Calculated properties

Crystal & System & Theory & Remark & Result \\
\hline
Nb in place of one Si atom 5.0 Å below the Ni/Si-terminated NiSi(010) surface & axes b < a < c & BEEF-vdW on rescaled rev-vdW-DF2 geometries & the same calculation in rev-vdW-DF2 missed its lab check on pure metals & E_f(Nb_Si) with respect to solid Nb and Si 1.87 eV \\
N-terminated (10-11) surface of epsilon-phase TaN containing one Zr-on-Ta point defect at a depth of 0.6 Å & - & rev-vdW-DF2 & this method missed its lab check on pure metals & E_f(Zr_Ta) with respect to solid Zr and Ta -1.50 eV; solute segregation energy (zero at the corresponding site 3.7 Å deep, negative where this site is more stable) -0.40 eV \\
single Zn_Al defect 5.7 Å beneath the Al-terminated NiAl(100) surface & - & BEEF-vdW on rescaled rev-vdW-DF2 geometries & the same calculation in rev-vdW-DF2 missed its lab check on pure metals; the clean slab may be magnetic & E_f(Zn_Al) with respect to solid Zn and Al 0.80 eV \\
Ag in place of one N atom 2.1 Å below the TiN(100) surface & - & BEEF-vdW on rescaled rev-vdW-DF2 geometries & the same calculation in rev-vdW-DF2 missed its lab check on pure metals & substitutional formation energy of Ag on the N site relative to bulk Ag and NH₃(g) − 3/2 H₂ 7.82 eV; solute segregation energy (zero at the corresponding site 4.3 Å deep, negative where this site is more stable) -0.13 eV \\
Hf substituted for one Si atom 2.7 Å below the Si-terminated hexagonal MoSi₂(10-11) surface & - & BEEF-vdW on rescaled rev-vdW-DF2 geometries & the same calculation in rev-vdW-DF2 missed its lab check on pure metals & E_f(Hf_Si) with respect to solid Hf and Si 1.03 eV; solute segregation energy (zero at the corresponding site 4.5 Å deep, negative where this site is more stable) -0.43 eV \\
Ir-site Y in amorphous Ir₄₅Ta₅₅ & average over sites & r²SCAN & not checked against measurements; a learned potential made the glass; only 2 sites gave a value & formation energy of the substitutional atom, bulk Y and Ir references 2.51 eV \\
Ir in place of one Ru atom 4.4 Å below the Ru(10-11) surface & - & r²SCAN+rVV10 on rescaled rev-vdW-DF2 geometries & the same calculation in rev-vdW-DF2 missed its lab check on pure metals & E_f(Ir_Ru) with respect to solid Ir and Ru -0.24 eV \\
Zn in place of one Si atom 5.3 Å below the Si-terminated ZrSi2(021) surface & axes c < a < b & r²SCAN+rVV10 on rescaled rev-vdW-DF2 geometries & the same calculation in rev-vdW-DF2 missed its lab check on pure metals & E_f(Zn_Si) with respect to solid Zn and Si 0.77 eV \\